Computed values

crystal & space group & theory & result \\
\hline
Co2SnTa4Se12 & C2/m & r²SCAN+rVV10 & electrons per atom (filled shells, Se 4p) 4.3; band centre from the Fermi level (filled shells, Se 4p) -3.31 eV \\
orthorhombic Pd2PtSi & Fmmm & r2SCAN meta-GGA & electrons per atom (filled shells, Pd 4d) 9.3; band centre from the Fermi level (filled shells, Pd 4d) -3.33 eV; electrons per atom (filled shells, Pt 5d) 9.0; band centre from the Fermi level (filled shells, Pt 5d) -3.73 eV; electrons per atom (filled shells, Si 3p) 2.6; band centre from the Fermi level (filled shells, Si 3p) -5.11 eV \\
tetragonal Na2HI & P4/nmm & r2SCAN meta-GGA & electrons per atom (filled shells, H 1s) 1.6; band centre from the valence band top (filled shells, H 1s) -0.55 eV; electrons per atom (filled shells, I 5p) 5.7; band centre from the valence band top (filled shells, I 5p) -1.48 eV \\
orthorhombic Ca3CuAu6Ge4 & Imm2 & r2SCAN meta-GGA & electrons per atom (filled shells, Cu 3d) 9.8; band centre from the Fermi level (filled shells, Cu 3d) -2.62 eV; electrons per atom (filled shells, Au 5d) 9.7; band centre from the Fermi level (filled shells, Au 5d) -4.89 eV; electrons per atom (filled shells, Ge 4s) 1.6; band centre from the Fermi level (filled shells, Ge 4s) -8.67 eV \\
tetragonal FePd2Zn & P4/mmm & r2SCAN meta-GGA & electrons per atom (filled shells, Fe 3d) 6.5; band centre from the Fermi level (filled shells, Fe 3d) -3.42 eV; electrons per atom (filled shells, Pd 4d) 9.4; band centre from the Fermi level (filled shells, Pd 4d) -3.41 eV; electrons per atom (filled shells, Zn 3d) 10; band centre from the Fermi level (filled shells, Zn 3d) -7.48 eV \\
trigonal lithium hexafluorohafnate (Li2HfF6) & P-31m & r2SCAN meta-GGA & electrons per atom (filled shells, Hf 5d) 1.4; band centre from the valence band top (filled shells, Hf 5d) -2.31 eV; electrons per atom (filled shells, F 2p) 5.6; band centre from the valence band top (filled shells, F 2p) -1.24 eV \\
trigonal Rb2Zr(AsO4)2 & P-3 & r2SCAN meta-GGA & electrons per atom (filled shells, As 4p) 1.2; band centre from the valence band top (filled shells, As 4p) -4.12 eV; electrons per atom (filled shells, O 2p) 5.0; band centre from the valence band top (filled shells, O 2p) -1.74 eV \\
tetragonal Zr2WIn & P4/mmm & r2SCAN meta-GGA & electrons per atom (filled shells, In 5p) 2.4; band centre from the Fermi level (filled shells, In 5p) -2.39 eV \\